Computed values

compound; symmetry; theory; remark; net magnetization [Bohr magnetons per atom]
CeIr₃; R3̄m; DFT (PBE); -; 0.00
AgF₆K₂Na; Fm3̄m; DFT (r2SCAN); -; 0.00
KMnBr4; I41/a; DFT (r2SCAN); -; 0.00
KWF4; Immm; DFT (r2SCAN); -; 0.00
pseudobrookite-type Al₂O₅Ti; -; DFT (r2SCAN); -; 0.00
Sc2Se3; C2/m; r²SCAN+rVV10; -; 0.00
Mg₃Rh; C2/m; DFT (r2SCAN); -; 0.00
Br₂GeH₆Si; Pmc2₁; r²SCAN+D4; -; 0.00
CuDy₂O₄; Cmce; DFT (r2SCAN); 4f moments left out; 0.00
RbCuGeS3; P2221; r²SCAN+rVV10; -; 0.00
α-BiB3O6; C2; HSEsol; -; 0.00
NaS₂Sb; C2; r²SCAN+rVV10; -; 0.00
CuMn₂O₄; I4₁/a; r²SCAN+U; -; 1.00
Cu₂GdGe₂; I4/mmm; DFT (r2SCAN); -; 0.00
Cl₂FeI₄Th; C2/m; r²SCAN+U; -; 0.00
O3-NaO₂V; -; r²SCAN+U; -; 0.00
Po₃Sb₂; R3̄m; r²SCAN+D4; -; 0.00
As₂Ba₂Cd; I4/mmm; DFT (r2SCAN); -; 0.00
OsTeTh₂; P6₃/mmc; DFT (PBE); -; 0.00
PbSc₂Se₄; R3̄m; DFT (r2SCAN); -; 0.00
Al₃RuY; Pm3̄m; DFT (r2SCAN); -; 0.00
H₅La₂; I4₁/amd; DFT (r2SCAN); -; 0.00
Br₉Cs₃Mo₂; R3m; r²SCAN+rVV10; -; 0.00
LaPTe; P2₁/m; hybrid DFT (HSE06); -; 0.00
I₃PbRb; Cmcm; r²SCAN+rVV10; -; 0.00
Li₁₀Pd₃Si₂; Cm; r²SCAN+rVV10; -; 0.00
AuLaO₂; Pbcm; DFT (r2SCAN); -; 0.00
AgCl₃Cs; I4/mmm; r²SCAN+rVV10; -; 0.00
BeO₆P₂; P6₂22; r²SCAN+rVV10; -; 0.00
Co₃CrCuPtS₈; Cm; DFT (r2SCAN); -; 0.00
Na₂O₁₂P₄Pb; P4/nbm; hybrid DFT (HSE06); -; 0.00
CsMnO₄V; R3̄m; r²SCAN+U; -; 0.00